First-principles data

Compound & Case & Method & Remark & Log10 of the rate constant in cm³ molecule⁻¹ s⁻¹ (100 °C, high-pressure limit) & Log10 of the rate constant in cm³ molecule⁻¹ s⁻¹ (200 °C, high-pressure limit) & Log10 of the rate constant in cm³ molecule⁻¹ s⁻¹ (300 °C, high-pressure limit) & Log10 of the rate constant in cm³ molecule⁻¹ s⁻¹ (400 °C, high-pressure limit) \\
\hline
abstraction reaction Ga(CH3)3 + O → Ga(CH2)(CH3)2 + OH in the gas phase & - & transition-state theory with Eckart tunneling on CCSD(T)//ωB97X-D3(BJ) & this method's rates of abstraction were about tenfold off measurements; in ωB97M-V at 300 °C it's limited by collisions, so only an upper bound; overstated, as the saddle lies below the reactants; the pair may be trapped as a complex; its basis overbinds saddles with such heavy atoms, so the barrier is probably too low & -9.2 & -9.2 & -9.1 & -9.1 \\
gas-phase abstraction by CH3 from Cu(dmap)2, giving Cu(CH3N(CH3)CH2C(CH3)O)(dmap) and CH4 & dmap: 1-dimethylamino-2-propoxide & transition-state theory with Eckart tunneling on PW6B95-D3(BJ)//ωB97X-D3(BJ) & not checked against measurements; spin-contaminated & -14.9 & -14.6 & -14.3 & -14.1 \\
homogeneous gas-phase protolytic reaction between W(NH2)F5 and NH3 producing W(NH2)2F4 and HF & - & transition-state theory with Eckart tunneling on r2SCAN-D4//ωB97X-D3(BJ) (ωB97X-V for some structures) & the same calculation in ωB97M-V missed its lab check on rates & -22.8 & -20.9 & -19.7 & -18.8 \\
gas-phase oxidative addition MoHCp(CO)2 + Si2H6 → MoH(SiH3)2Cp(CO)2 & - & transition-state theory with Eckart tunneling on PW6B95-D3(BJ)//ωB97X-D3(BJ) & the same calculation in ωB97M-V missed its lab check on rates; overstated, as the saddle lies below the reactants; may be far slower at low pressure & -9.8 & -10.7 & -11.4 & -11.9 \\
gas-phase ligand-exchange reaction WH(O)F3 + SiH4 → WH2(O)F2 + SiH3F & - & transition-state theory with Eckart tunneling on PBE0-D3(BJ)//ωB97X-D3(BJ) (ωB97X-V for some structures) & not checked against measurements; part of the path wasn't followed, so the barrier may be higher & -23.5 & -21.4 & -19.9 & -18.9 \\
the gas-phase protolysis GeH4 + HBr → GeH3Br + H2 & - & transition-state theory with Eckart tunneling on PW6B95-D3(BJ)//ωB97X-D3(BJ) & the same calculation in ωB97M-V missed its lab check on rates & -33.3 & -28.7 & -25.7 & -23.5 \\
gas-phase ligand exchange Cu(hfac)(vtms) + BH3 → CuH(vtms) + BH2OC(CF3)(CHC(CF3)(O)) & hfac: hexafluoroacetylacetonate, vtms: vinyltrimethylsilane, SiC5H12 & transition-state theory with Eckart tunneling on PW6B95-D3(BJ)//ωB97X-D3(BJ) & not checked against measurements; overstated, as the saddle lies below the reactants & -10.2 & -9.6 & -9.7 & -10.2 \\
abstraction reaction Ga(C2H5)3 + O → Ga(C2H4)(C2H5)2 + OH in the gas phase & - & transition-state theory with Eckart tunneling on PBE0-D3(BJ)//ωB97X-D3(BJ) & in ωB97M-V at 300 °C it's limited by collisions, so only an upper bound; overstated, as the saddle lies below the reactants; the pair may be trapped as a complex & -9.2 & -9.2 & -9.1 & -9.1 \\
gas-phase ligand-exchange reaction VCl4 + Al(CH3)3 → V(CH3)Cl3 + Al(CH3)2Cl & - & transition-state theory with Eckart tunneling on PBE0-D3(BJ)//ωB97X-D3(BJ) & not checked against measurements; part of the path wasn't followed, so the barrier may be higher; overstated, as the saddle lies below the reactants & -12.4 & -12.8 & -13.1 & -13.2 \\
homogeneous gas-phase silylation step NbBr5 + SiHCl3 → Nb(SiCl3)Br4 + HBr & - & transition-state theory with Eckart tunneling on PBE0-D3(BJ)//ωB97X-D3(BJ) & not checked against measurements & -30.3 & -27.2 & -25.2 & -23.8 \\
homogeneous gas-phase protolytic reaction between WOCl2I2 and HI producing WOClI3 and HCl & - & transition-state theory with Eckart tunneling on r2SCAN-D4//ωB97X-D3(BJ) & the same calculation in ωB97M-V missed its lab check on rates & -20.1 & -18.7 & -17.8 & -17.1 \\
insertion reaction SiH(CH3)3 + SiCl2 → CH3SiH(CH3)SiCl2CH3 in the gas phase & - & transition-state theory with Eckart tunneling on CCSD(T)//ωB97X-D3(BJ) & the same calculation in ωB97M-V missed its lab check on rates; may be far slower at low pressure & -30.4 & -27.2 & -25.1 & -23.6 \\
oxidative addition [Rh(Me-amd)(CO)] + HF → [RhH(Me-amd)F(CO)] in the gas phase & Me-amd: N,N'-dimethylacetamidinate & transition-state theory with Eckart tunneling on r2SCAN-D4//ωB97X-D3(BJ) & the same calculation in ωB97M-V missed its lab check on rates; may be far slower at low pressure & -10.3 & -10.9 & -11.2 & -11.5 \\
gas-phase protolysis YCp3 + CH3OH → Y(CH3O)Cp2 + CpH & - & transition-state theory with Eckart tunneling on PBE0-D3(BJ)//ωB97X-D3(BJ) & the same calculation in ωB97M-V missed its lab check on rates & -13.8 & -13.8 & -13.8 & -13.7 \\
homogeneous gas-phase protolytic reaction between IrCl(CO)3 and H2O2 producing Ir(OOH)(CO)3 and HCl & - & transition-state theory with Eckart tunneling on PW6B95-D3(BJ)//ωB97X-D3(BJ) & the same calculation in ωB97M-V missed its lab check on rates & -23.7 & -21.9 & -20.6 & -19.7 \\
the gas-phase protolysis Al(CH3)2Cl + CH3CH(CH3)OH → Al(CH3CH(CH3)O)(CH3)Cl + CH4 & - & transition-state theory with Eckart tunneling on PBE0-D3(BJ)//ωB97X-D3(BJ) & the same calculation in ωB97M-V missed its lab check on rates; overstated, as the saddle lies below the reactants & -11.3 & -12.2 & -12.8 & -13.2 \\
the gas-phase protolysis MoOCl2I2 + HI → MoOClI3 + HCl & - & transition-state theory with Eckart tunneling on ωB97M-V//ωB97X-D3(BJ) & this method missed its lab check on rates & -21.3 & -19.8 & -18.7 & -18.0 \\
gas-phase metathesis (C5H5)2WH2 + TiCl4 → (C5H5)2WHCl + TiHCl3 & - & transition-state theory with Eckart tunneling on r2SCAN-D4//ωB97X-D3(BJ) & not checked against measurements & -28.3 & -25.6 & -23.9 & -22.6 \\
gas-phase insertion Pt(MeCp)(CH3)3 + SiF2 → Pt(SiF2CH3)(MeCp)(CH3)2 & - & transition-state theory with Eckart tunneling on ωB97M-V//ωB97X-D3(BJ) & this method missed its lab check on rates; a far lower saddle may exist; may be far slower at low pressure & -33.0 & -29.2 & -26.8 & -25.0 \\
the gas-phase protolysis Al(CH3)3 + HBr → Al(CH3)2Br + CH4 & - & transition-state theory with Eckart tunneling on PBE0-D3(BJ)//ωB97X-D3(BJ) & the same calculation in ωB97M-V missed its lab check on rates; overstated, as the saddle lies below the reactants & -11.3 & -11.6 & -11.8 & -11.9 \\
homogeneous gas-phase protolytic reaction between Al(CH3)2Cl and HBr producing Al(CH3)BrCl and CH4 & - & transition-state theory with Eckart tunneling on ωB97M-V//ωB97X-D3(BJ) & this method missed its lab check on rates & -15.1 & -14.7 & -14.4 & -14.1 \\